Simulation summary

PBEsol on HSE06 geometries run on monoclinic hafnium oxide, substitutional strontium on the hafnium site adjacent to substitutional tantalum on the hafnium site, charge -2, spin 1/2, about C1 symmetry, nucleus: Hf with 7 O at 2.05 to 2.23 Å, 3.4 Å from the atom with the most spin finished: net spin within the atom's Voronoi cell = 0.012 electrons
DD-PBE0 on HSE06 geometries run on zinc blende silicon carbide, substitutional phosphorus on the silicon site adjacent to the carbon vacancy, 3C polytype, charge 0, spin 1/2, about Cs symmetry, nucleus: Si with 3 C at 1.88 to 1.98 Å, 3.03 Å from the atom with the most spin, mean of 2 alike finished: net spin within the atom's Voronoi cell = 0.068 electrons